Q: What does DFT (PBEsol) give for CuRhAl<sub>2</sub> [P4/mmm, no. 123] (remark: doubtful: the cell and its end members may not have kept one structure)?
A: The ΔH<sub>mix</sub> relative to RhAl (Pm-3m) and CuAl (Pm-3m) is -23.20 meV per atom.